DFT results

compound, space group, system, method, result
YScAlN3, "Cm, monoclinic", +1% [010] uniaxial strain, PET-OMAD-S (machine-learned potential), strain energy E_s 0.918 meV atom⁻¹; uniaxial stress σ (positive in tension) 2.676 GPa
WO3, Pm-3m, +2.4% biaxial strain in the (001) plane, r2SCAN, "strain energy E_s 31.40 meV atom⁻¹; average in-plane normal stress (+ tensile, − compressive) 14.69 GPa"